r²SCAN gives an O atom (bonded to 1 In and 3 Zn; 3.38 Å from the defect) at an O vacancy holding one H (charge -1; as H on metal; the missing O was bonded to 1 In and 2 Ga; nearest metals Zn at 1.7 Å, In at 1.8 Å, In at 2.3 Å, In at 2.4 Å and Ga at 3.5 Å) in amorphous In-Ga-Zn-O (In:Ga:Zn = 4:1:1) (remark: not checked against measurements; a learned potential made the glass; metals trap two of the electrons, and in HSE06 such forms are almost never as stable as charge +1; without the cell's charged background, about 0.2 eV higher per unit of positive charge; with the core hole its sign may differ) an initial-state O 1s binding-energy shift (relative to its element's mean in the defect-free film) of 0.22 eV and an initial-state O 1s binding-energy shift (relative to the same atom without the defect) of -0.22 eV.
r²SCAN predicts that an Nb atom inserted into amorphous TaN (largest interstitial voids as initial sites, relaxed, arithmetic mean over sites) (remark: not checked against measurements; a learned potential made the glass) has a solution energy (against bulk Nb) of 0.25 eV.